DFT results

HISS gives Cl on S's site near the interface of amorphous HfO2 on monolayer MoS2 (1.3 Å into the monolayer MoS2 from interface 1) (remark: one site in one model; includes a wider rearrangement of the stack; a broken-symmetry spin state; its depth differs with its charge; the same calculation in HSE06 missed its lab check) a transition level above valence band of monolayer MoS2 (+1/-2) of 1.68 eV, a transition level above valence band of monolayer MoS2 (0/-2) of 1.75 eV and a transition level above valence band of monolayer MoS2 (-2/-3) of 1.92 eV.